Computed values

According to evGW@r2SCAN, Si1 Sn1 in I-4, #82 (+1.6% biaxial strain in (001), no Poisson relaxation) has a computed lowest direct bandgap of 1.276 eV.

At the MS2 level, Mg1 O7 Si2 Zr1 in C2, #5 shows a computed lowest direct bandgap of 4.940 eV.

According to LDA, Ag2 Cl6 Na1 Sc1 in R3, #146 (at a pressure of 6 GPa) has a computed lowest direct bandgap of 2.795 eV.

At the DSH level, C26H26F2N2S3 in P-1, #2 shows a computed lowest direct bandgap of 2.309 eV.